{"formula": "one B atom replacing C in the vicinity of the SiO2/4H-SiC(11-20) interface", "case": "2.2 Å into the 4H-SiC from interface 1", "xc": "HISS", "remark": "one site in one model; a metastable level in HSE06; includes a wider rearrangement of the stack; the same calculation in HSE06 missed its lab check", "E(+1/0) − EV in terms of the 4H-SiC valence band edge [eV]": 1.39, "E(0/-1) − EV in terms of the 4H-SiC valence band edge [eV]": 1.40}
{"formula": "CdI2-type hafnium(IV) sulfide", "case": "potassium in an interstitial position", "xc": "r²SCAN+rVV10 with HSE06 band edges", "remark": "a lower state may be missing", "highest stable charge state [e]": 1, "lowest stable charge state [e]": 0.00}